According to rev-vdW-DF2, H atom adsorbed on Mo(110) at a F precoverage of 10.7 nm⁻² (supercell area of 1.12 nm²) (remark: the layer has a lower arrangement that the search missed) has a d(H_ads–Mo_surf), shortest of 1.88 Å.